DFT results

At the scalar-relativistic r²SCAN level, a free pair of neutral carbon and niobium atoms (lab energies for Nb on stationary C, classical scattering off the repulsive wall of the lowest electronic state found) (remark: not checked against measurements) shows an elastic stopping cross section at 874 eV of 428 eV Å², an elastic stopping cross section at 2621 eV of 767 eV Å², an elastic stopping cross section at 8735 eV of 1190 eV Å² and an elastic stopping cross section at 26205 eV of 1560 eV Å².
According to scalar-relativistic r²SCAN, a free pair of neutral boron and cesium atoms (lab energies for B on stationary Cs, classical scattering off the repulsive wall of the lowest electronic state found) (remark: not checked against measurements; the basis may hold a barely bound electron too tightly) has an elastic stopping cross section at 1081 eV of 111 eV Å² and an elastic stopping cross section at 3244 eV of 139 eV Å².
At the scalar-relativistic r²SCAN level, an isolated pair of neutral Rh and Pb atoms (lowest electronic state found, classical scattering by the repulsive part of the potential, Rh striking Pb at rest, by laboratory energy) (remark: not checked against measurements) shows an elastic stopping cross section at 150 eV of 378 eV Å², an elastic stopping cross section at 449 eV of 744 eV Å², an elastic stopping cross section at 1497 eV of 1430 eV Å² and an elastic stopping cross section at 4490 eV of 2410 eV Å².
At the scalar-relativistic r²SCAN level, a free pair of neutral molybdenum and silver atoms (lab energies for Ag on stationary Mo, classical scattering off the repulsive wall of the lowest electronic state found) (remark: not checked against measurements) shows an elastic stopping cross section at 212 eV of 515 eV Å², an elastic stopping cross section at 637 eV of 990 eV Å², an elastic stopping cross section at 2124 eV of 1920 eV Å² and an elastic stopping cross section at 6373 eV of 3120 eV Å².
According to scalar-relativistic r²SCAN, a free pair of neutral argon and tellurium atoms (lab energies for Te on stationary Ar, classical scattering off the repulsive wall of the lowest electronic state found) (remark: not checked against measurements) has an elastic stopping cross section at 419 eV of 728 eV Å², an elastic stopping cross section at 1258 eV of 1290 eV Å², an elastic stopping cross section at 4194 eV of 2160 eV Å² and an elastic stopping cross section at 12582 eV of 3140 eV Å².
At the scalar-relativistic r²SCAN level, a free pair of neutral technetium and osmium atoms (lab energies for Os on stationary Tc, classical scattering off the repulsive wall of the lowest electronic state found) (remark: not checked against measurements) shows an elastic stopping cross section at 294 eV of 625 eV Å², an elastic stopping cross section at 883 eV of 1290 eV Å², an elastic stopping cross section at 2943 eV of 2590 eV Å² and an elastic stopping cross section at 8829 eV of 4380 eV Å².
According to scalar-relativistic r²SCAN, a free pair of neutral magnesium and tellurium atoms (lab energies for Mg on stationary Te, classical scattering off the repulsive wall of the lowest electronic state found) (remark: not checked against measurements) has an elastic stopping cross section at 119 eV of 122 eV Å², an elastic stopping cross section at 357 eV of 220 eV Å² and an elastic stopping cross section at 1190 eV of 371 eV Å².
At the scalar-relativistic r²SCAN level, an isolated pair of neutral S and Cl atoms (lowest electronic state found, classical scattering by the repulsive part of the potential, Cl striking S at rest, by laboratory energy) (remark: not checked against measurements) shows an elastic stopping cross section at 211 eV of 342 eV Å², an elastic stopping cross section at 632 eV of 581 eV Å², an elastic stopping cross section at 2106 eV of 840 eV Å² and an elastic stopping cross section at 6317 eV of 1080 eV Å².
According to scalar-relativistic r²SCAN, a free pair of neutral phosphorus and zinc atoms (lab energies for P on stationary Zn, classical scattering off the repulsive wall of the lowest electronic state found) (remark: not checked against measurements) has an elastic stopping cross section at 147 eV of 194 eV Å², an elastic stopping cross section at 442 eV of 346 eV Å², an elastic stopping cross section at 1474 eV of 599 eV Å² and an elastic stopping cross section at 4421 eV of 839 eV Å².
At the scalar-relativistic r²SCAN level, a free pair of neutral krypton and cadmium atoms (lab energies for Cd on stationary Kr, classical scattering off the repulsive wall of the lowest electronic state found) (remark: not checked against measurements) shows an elastic stopping cross section at 234 eV of 565 eV Å², an elastic stopping cross section at 702 eV of 1060 eV Å², an elastic stopping cross section at 2341 eV of 2000 eV Å² and an elastic stopping cross section at 7024 eV of 3120 eV Å².
At the scalar-relativistic r²SCAN level, a free pair of neutral calcium and copper atoms (lab energies for Ca on stationary Cu, classical scattering off the repulsive wall of the lowest electronic state found) (remark: not checked against measurements) shows an elastic stopping cross section at 163 eV of 247 eV Å², an elastic stopping cross section at 489 eV of 440 eV Å², an elastic stopping cross section at 1631 eV of 783 eV Å² and an elastic stopping cross section at 4892 eV of 1170 eV Å².
According to scalar-relativistic r²SCAN, a free pair of neutral germanium and rubidium atoms (lab energies for Rb on stationary Ge, classical scattering off the repulsive wall of the lowest electronic state found) (remark: not checked against measurements) has an elastic stopping cross section at 218 eV of 477 eV Å², an elastic stopping cross section at 653 eV of 853 eV Å², an elastic stopping cross section at 2177 eV of 1540 eV Å² and an elastic stopping cross section at 6530 eV of 2420 eV Å².
According to scalar-relativistic r²SCAN, an isolated pair of neutral Cu and Cs atoms (lowest electronic state found, classical scattering by the repulsive part of the potential, Cs striking Cu at rest, by laboratory energy) (remark: not checked against measurements) has an elastic stopping cross section at 309 eV of 596 eV Å², an elastic stopping cross section at 927 eV of 1140 eV Å², an elastic stopping cross section at 3091 eV of 2160 eV Å² and an elastic stopping cross section at 9274 eV of 3420 eV Å².
At the scalar-relativistic r²SCAN level, a free pair of neutral sulfur and cobalt atoms (lab energies for Co on stationary S, classical scattering off the repulsive wall of the lowest electronic state found) (remark: not checked against measurements) shows an elastic stopping cross section at 284 eV of 368 eV Å², an elastic stopping cross section at 851 eV of 682 eV Å², an elastic stopping cross section at 2838 eV of 1180 eV Å² and an elastic stopping cross section at 8515 eV of 1660 eV Å².
At the scalar-relativistic r²SCAN level, an isolated pair of neutral Co and Lu atoms (lowest electronic state found, classical scattering by the repulsive part of the potential, Lu striking Co at rest, by laboratory energy) (remark: not checked against measurements) shows an elastic stopping cross section at 397 eV of 570 eV Å², an elastic stopping cross section at 1191 eV of 1140 eV Å², an elastic stopping cross section at 3969 eV of 2260 eV Å² and an elastic stopping cross section at 11907 eV of 3780 eV Å².
At the scalar-relativistic r²SCAN level, a free pair of neutral arsenic and tungsten atoms (lab energies for W on stationary As, classical scattering off the repulsive wall of the lowest electronic state found) (remark: not checked against measurements) shows an elastic stopping cross section at 345 eV of 669 eV Å², an elastic stopping cross section at 1036 eV of 1280 eV Å², an elastic stopping cross section at 3454 eV of 2410 eV Å² and an elastic stopping cross section at 10361 eV of 4060 eV Å².
At the scalar-relativistic r²SCAN level, an isolated pair of neutral N and K atoms (lowest electronic state found, classical scattering by the repulsive part of the potential, N striking K at rest, by laboratory energy) (remark: not checked against measurements) shows an elastic stopping cross section at 136 eV of 107 eV Å², an elastic stopping cross section at 407 eV of 186 eV Å², an elastic stopping cross section at 1358 eV of 263 eV Å² and an elastic stopping cross section at 4075 eV of 310 eV Å².
At the scalar-relativistic r²SCAN level, a free pair of neutral barium and hafnium atoms (lab energies for Hf on stationary Ba, classical scattering off the repulsive wall of the lowest electronic state found) (remark: not checked against measurements) shows an elastic stopping cross section at 230 eV of 658 eV Å², an elastic stopping cross section at 690 eV of 1270 eV Å², an elastic stopping cross section at 2300 eV of 2400 eV Å² and an elastic stopping cross section at 6899 eV of 4060 eV Å².
At the scalar-relativistic r²SCAN level, an isolated pair of neutral N and Au atoms (lowest electronic state found, classical scattering by the repulsive part of the potential, Au striking N at rest, by laboratory energy) (remark: not checked against measurements) shows an elastic stopping cross section at 1506 eV of 529 eV Å², an elastic stopping cross section at 4519 eV of 976 eV Å², an elastic stopping cross section at 15062 eV of 1700 eV Å² and an elastic stopping cross section at 45186 eV of 2430 eV Å².
According to scalar-relativistic r²SCAN, a free pair of neutral ruthenium and tungsten atoms (lab energies for W on stationary Ru, classical scattering off the repulsive wall of the lowest electronic state found) (remark: not checked against measurements) has an elastic stopping cross section at 282 eV of 603 eV Å², an elastic stopping cross section at 846 eV of 1240 eV Å², an elastic stopping cross section at 2819 eV of 2490 eV Å² and an elastic stopping cross section at 8457 eV of 4230 eV Å².
According to scalar-relativistic r²SCAN, a free pair of neutral platinum and mercury atoms (lab energies for Hg on stationary Pt, classical scattering off the repulsive wall of the lowest electronic state found) (remark: not checked against measurements) has an elastic stopping cross section at 203 eV of 603 eV Å², an elastic stopping cross section at 608 eV of 1210 eV Å², an elastic stopping cross section at 2028 eV of 2370 eV Å² and an elastic stopping cross section at 6085 eV of 4150 eV Å².
At the scalar-relativistic r²SCAN level, a free pair of neutral sulfur and zinc atoms (lab energies for S on stationary Zn, classical scattering off the repulsive wall of the lowest electronic state found) (remark: not checked against measurements) shows an elastic stopping cross section at 149 eV of 200 eV Å², an elastic stopping cross section at 447 eV of 358 eV Å², an elastic stopping cross section at 1490 eV of 630 eV Å² and an elastic stopping cross section at 4471 eV of 894 eV Å².
According to scalar-relativistic r²SCAN, a free pair of neutral neon and thallium atoms (lab energies for Tl on stationary Ne, classical scattering off the repulsive wall of the lowest electronic state found) (remark: not checked against measurements) has an elastic stopping cross section at 1113 eV of 685 eV Å², an elastic stopping cross section at 3338 eV of 1230 eV Å², an elastic stopping cross section at 11128 eV of 2090 eV Å² and an elastic stopping cross section at 33384 eV of 3090 eV Å².
According to scalar-relativistic r²SCAN, an isolated pair of neutral O and Te atoms (lowest electronic state found, classical scattering by the repulsive part of the potential, O striking Te at rest, by laboratory energy) (remark: not checked against measurements) has an elastic stopping cross section at 113 eV of 70.1 eV Å², an elastic stopping cross section at 338 eV of 125 eV Å², an elastic stopping cross section at 1125 eV of 203 eV Å² and an elastic stopping cross section at 3376 eV of 278 eV Å².